Simulation summary

We ran PBE+D3(BJ) on Si8C3Ge5 in Cm, #8 (+2.4% biaxial strain in the (001) plane, other dimensions held) and found that its electronic DOS in a window of about ±0.4 eV centered on the Fermi energy is 0.142 states/eV per atom.